At the BEEF-vdW level, hexagonal MoTaSe4 [P-6m2] shows an elastic constant C33 of 13.44 GPa, an elastic constant C44 of 3.47 GPa and a Poisson's ratio (Hill average) of 0.236.
At the HSE06 hybrid DFT level, TaSnSe2 [P-6m2] (remark: without LO-TO splitting) shows a highest zone-center phonon of 290 cm⁻¹.
According to HSE06 hybrid DFT, tetragonal Lu2PtO2 [I4/mmm] (remark: doubtful) has a density of states within about 0.2 eV of the Fermi level of 0.058 states/eV per atom.
According to HSE06 hybrid DFT, rhombohedral Li2Cd2PBi [R3m] (remark: doubtful: it includes the strain energy of another functional's geometry) has a formation energy of -0.39 eV per atom.